Simulation summary

Calculations on Ca2PtInGaAs3 [P-6m2] with r2SCAN with spin-orbit coupling yield a Fermi-surface-averaged spin splitting in r²SCAN of 24 meV.

Calculations on KPtSi2P [I4mm] with r2SCAN with spin-orbit coupling yield a Fermi-surface-averaged spin splitting in r²SCAN of 138 meV.